We ran MACE-MPA-0 (machine-learned potential) on ordered TiSi$_{0.5}$Ge$_{1.5}$ (C2) and found that its formation energy is -0.4 eV/atom. When Zn$_{2}$PCl$_{2}$ (C2/m) is calculated with MACE-MPA-0 (machine-learned potential), the formation energy is -0.7 eV/atom.